Calculated properties

crystal	system	method	adsorbate net charge from Bader charge analysis [e]	change in work function due to adsorption [eV]	upper end of the adsorbate's harmonic vibrational spectrum [cm-1]
Ru(dmpd)2 adsorbed on Ru(0001) precovered with 1.3 dmpd per nm²	1.59 nm² cell, dmpd: 2,4-dimethylpentadienyl	rev-vdW-DF2	-0.30	-0.25	3109